strontium ruthenium rhodium phosphide (SrRuRhP2) (I-4m2, tetragonal) | SevenNet-l3i5 (machine-learned potential) | E_form: -0.99 eV atom⁻¹
Al3P2As (P3m1, trigonal) | PBEsol | harmonic mean of the directional hole effective masses: 0.307 mₑ | shear modulus (VRH average): 43.79 GPa | Hill-averaged Young's modulus: 111.5 GPa | C11: 148.7 GPa | C12: 52.89 GPa
Hf2W (C2/m) | PBEsol (remark: without LO-TO splitting) | top zone-centre optical mode: 172 1/cm
SiSn (Amm2, orthorhombic) | PET-OMat-S (machine-learned potential) | cell volume per atom: 27.9 Å³ per atom
intermetallic V2Co3Ni (Cmmm, orthorhombic) | PBEsol | cell volume per atom: 10.8 Å³ per atom
Ag2HgGeS2Se2 (Fmm2, orthorhombic) | r2SCAN | lowest optical phonon frequency at Γ (imaginary shown as negative): 11.65 1/cm
ZrTiC (P-62m) | r2SCAN | ρ: 6.276 g/cm^3 | avg. NN distance r_NN: 2.424 Å | length of lattice vector a: 6.422 Å | length of lattice vector c: 3.357 Å | Ti-site bond length averaged over the 12 nearest neighbours: 2.658 Å
cadmium platinum tin oxide (CdPtSn2O6) (Cmmm, orthorhombic), uniaxial strain ∥ [001]: +1.5% | BLYP | D(E) averaged from about 0.2 eV below to about 0.2 eV above E_F: 0.109 states/eV per atom | E_strained − E_unstrained: 1.651 meV per atom | uniaxial stress (tension positive): 2.563 GPa